Calculated properties

| formula | space group | system | functional | remark | result |
|---|---|---|---|---|---|
| (0001)-cut slab of B4 (wurtzite, P63mc) ZnO with 7 cationic layers and vacuum on both sides | - | 2×2 periodicity with 2 × (OH⁻ on the positive-polarization face + H⁺ on the negative-polarization face), Mg_Zn doping of 1 per 36 Å² cell in the outermost cation layer at the positive-polarization face | one-shot HSE06 on r2SCAN+rVV10 orbitals and geometries | not checked against measurements | solution energy (taking up rock-salt MgO and giving off wurtzite ZnO) -0.077 eV per Mg |
| reaction Co(tmeda)Cl* → CoCl* + tmeda* on Co/Si-terminated CoSi(100) | - | tmeda: tetramethylethylenediamine | RPBE//rev-vdW-DF2 | - | E<sub>TS</sub> − E<sub>IS</sub>, with the adsorbed reactant as initial state 0.28 eV |
| theta-Al<sub>2</sub>O<sub>3</sub> | C2/m | (Mg<sub>Al</sub>–V<sub>O</sub>) defect complex, charge 0, spin 1/2, on the O site with 3 Al at a mean 1.83 Å and the Al site with 6 O at a mean 1.93 Å, about C1 symmetry, nucleus: O with 3 Al at 1.77 to 1.85 Å, 3.42 Å from the atom with the most spin | HSE06 | this charge is never the stable one | site-projected net spin of p character (PAW sphere) 0.012 electrons |
| bare AlN(10-10) surface | - | N atom (in H7NSi3; bonded to 3 Si) of reacted trisilylamine (split into H7NSi3 (on N) and 2 × H (on Al)), coverage 1.08 × 10¹⁴ cm⁻² | r2SCAN+rVV10 | other products may be lower | length of the shortest nitrogen–silicon bond 1.72 Å; distance from N to its farthest bonded Si neighbor 1.76 Å; height z (z = 0 at the top heavy atom of the adsorbate-free surface) 2.5 Å |